{"formula": "thermal ALD of TiSi2 on Si/Ti-terminated C54-TiSi2(131) (axes a < b < c) from TiF4, then SiH3Cl", "case": "doses: 10 Pa for 2 s then 100 Pa for 10 s, with 5 s purges", "xc": "a mean-field microkinetic model on optB88-vdW//rev-vdW-DF2 (worse than guessing on published processes)", "remark": "this model missed its lab check; some by-products' volatility is assumed; saturation is unsure, as dense layers rebuild the surface; no growth of TiSi2; that may be false, as this functional puts deposition too far uphill", "net Si GPC at 100 °C [atoms/nm²]": 0.00, "net Ti GPC at 100 °C [atoms/nm²]": 0.00, "net Si GPC at 200 °C [atoms/nm²]": 0.00, "net Ti GPC at 200 °C [atoms/nm²]": 0.00, "net Si GPC at 300 °C [atoms/nm²]": 0.00, "net Ti GPC at 300 °C [atoms/nm²]": 0.00}